Compound; Space group; System; Method; Remark; Net spin on the atom (in its Voronoi cell) [electrons]
4H-SiC; -; Mo incorporated on the Si sublattice (Mo_{Si}), 4H polytype, charge -1, spin 3/2, on the quasi-cubic site of Si, about Cs symmetry, nucleus: Si with 4 C at 1.84 to 1.90 Å, 3.09 Å from the atom with the most spin, mean of 2 alike; PBEsol on HSE06 geometries; -; 0.060
monoclinic HfO2; P21/c; Y on Hf's site next to interstitial Li, charge -1, spin 1/2, about C1 symmetry, nucleus: Hf with 7 O at 2.06 to 2.27 Å and 1 Li at 2.44 Å, with the most spin; DD-PBE0 on HSE06 geometries; this charge is never the stable one; 0.278